Calculated properties

1. AgCaSb (space group Pnma): r²SCAN shifted to the HSE06 gap refractive index at 589 nm for light polarized along a 4.56, nb(589 nm) 4.12, refractive index nc at 589 nm 4.98
2. SnInCa4P2 (space group Amm2): r²SCAN+rVV10 cell volume per atom 28.2 A^3/atom
3. Sc2Cu2Al (space group P4/mbm): r2SCAN B0 99 GPa
4. NaPuMo2O8 (space group I-4): r2SCAN hole effective density of states (Nv) at 300 K 1.5e+21 cm^-3, spacing between the uppermost valence band and the next one of like spin 0.27 eV, energy spacing ΔE between the α- and β-spin valence-band tops 2.85 eV
5. La3TeO7 (space group Cmcm): r2SCAN principal component of the electric field gradient at the tellurium site 11.1 ×10²¹ V/m², tellurium electric field gradient (EFG) asymmetry parameter 0.15
6. Pu2NaF8 (space group P-1): r2SCAN density of states at the Fermi level with spin-orbit coupling 0.68 per eV per atom
7. Mg(BH4)2 (space group P42nm): r2SCAN principal component of the electric field gradient at the magnesium site 0.28 ×10²¹ V/m², magnesium electric field gradient (EFG) asymmetry parameter 0.53, modulus of the magnesium nuclear quadrupole coupling e²Qq/h 1.35 MHz, highest NQR transition frequency for Mg 0.385 MHz, principal component of the electric field gradient at the boron site 0.42 ×10²¹ V/m², boron electric field gradient (EFG) asymmetry parameter 0.75
8. Ni10TmSi2 (space group P4/nmm): r2SCAN (remark: 4f levels left out) calculated VBM–CBM gap 0.00 eV
9. Ag2CeBaCl8 (space group P-1): r²SCAN+rVV10 shifted to the HSE06 gap n (λ = 589 nm, E at 22° to c) 1.94, refractive index at 589 nm for light polarized at 22° to b 1.91, principal refractive index at 589 nm (39° from a) 2.18
10. Os3W (space group P63/mmc): r2SCAN spectral position of the reflectivity minimum 600 nm, minimum reflectance of the dip 48 %
11. K2Bi8Se13 (space group C2/m): HSE06 calculated lowest direct bandgap 1.47 eV, calculated Eg (with SOC) 0.69 eV, calculated smallest direct gap including spin–orbit coupling (SOC) 0.84 eV [experiment: K2Bi8Se13 (β, P21/m): optical gap 0.54 eV (approximate value, optical)]
12. C19H17ClO2 (space group P-1): r²SCAN+rVV10 shifted to the HSE06 gap long-wavelength refractive index 1.76, high-frequency dielectric constant ε∞ 3.08, refractive index at 589 nm 1.80, static electronic birefringence 0.215, birefringence Δn at 589 nm 0.251, V-number 24
13. ZnY6Si2 (space group Immm): r2SCAN number of electrons in occupied 4d states per Y atom 2.1, centroid of the occupied Y 4d PDOS (EF = 0) -1.50 eV, number of electrons in occupied 3d states per Zn atom 9.9, centroid of the occupied Zn 3d PDOS (EF = 0) -6.94 eV, number of electrons in occupied 3p states per Si atom 3.2, centroid of the occupied Si 3p PDOS (EF = 0) -2.56 eV
14. Cu2Ni8Co (space group C2/m): r2SCAN elastic constant C11 358 GPa, elastic constant C12 168 GPa, elastic constant C13 103 GPa, elastic constant C22 279 GPa, elastic constant C23 168 GPa, elastic constant C33 354 GPa
15. La2RuAgGa (space group P21/m): r2SCAN number of electrons in occupied 5d states per La atom 2.1, centroid of the occupied La 5d PDOS (EF = 0) -2.03 eV, number of electrons in occupied 4f states per La atom 0.2, centroid of the occupied La 4f PDOS (EF = 0) -1.62 eV, number of electrons in occupied 4d states per Ru atom 7.4, centroid of the occupied Ru 4d PDOS (EF = 0) -2.08 eV
16. Ag3TaSe2S2 (space group Cmm2): r²SCAN+rVV10 Bader partial charge averaged over Ag sites 0.33 e, Bader partial charge averaged over Ta sites 1.84 e, Bader partial charge averaged over Se sites -0.64 e, Bader partial charge averaged over S sites -0.78 e
17. Hf5O2N5 (space group C2/m): r2SCAN unscreened Drude plasma energy 2.99 eV, smallest principal value of unscreened ħω_p 1.48 eV, lowest-energy plasmon 1.54 eV, onset of interband transitions 2.34 eV, width Δ(ħω) of the transparency band above the plasmon 0.81 eV, solar absorptance of an opaque sample 70 %
18. BaPdPtAl5 (space group Imm2): r2SCAN ε2 at 3 eV excluding the intraband (Drude) term 12, ε2 at 5 eV excluding the intraband (Drude) term 6.3
19. C11H8AuCl2N (space group Cc): r²SCAN+rVV10 hole mass 7° off the a-axis 5.7 mₑ, hole effective mass at 7° from the c* axis 9.8 mₑ, hole mass along the b-axis 14 mₑ
20. Pt7Pd2La3 (space group R-3m): r2SCAN number of electrons in occupied 5d states per Pt atom 8.9, centroid of the occupied Pt 5d PDOS (EF = 0) -3.42 eV
21. Ga2Au2AgCu2 (space group C2/m): r2SCAN absorption cross section per particle volume (C_abs/V) for a small sphere immersed in water, 400 to 700 nm 18 μm²/μm³, absorption cross section per particle volume (C_abs/V) for a small sphere immersed in water, 700 to 1350 nm 2.6 μm²/μm³
22. AuCuMgY (space group F-43m): r2SCAN electronic density of states at the Fermi level N(EF) 0.55 per eV per atom
23. Ir4Ni2Hf2B (space group I4/mmm): r2SCAN Hf 5d partial density of states at the Fermi level per eV per Hf atom 0.070, Ni 3d partial density of states at the Fermi level per eV per Ni atom 0.72, Ir 5d partial density of states at the Fermi level per eV per Ir atom 0.46, B 2p partial density of states at the Fermi level per eV per B atom 0.069
24. Tc2YbO8 (space group P-3m1): r²SCAN+rVV10 density of states at the Fermi level with spin-orbit coupling 0.54 per eV per atom